First-principles data

titanium [#191], ε_[0001] = -0.5%, uniaxial by PBEsol => theoretical band gap 0.0 eV [experiment: unstrained Ti (hexagonal): band gap 0 eV (a metal, no gap)]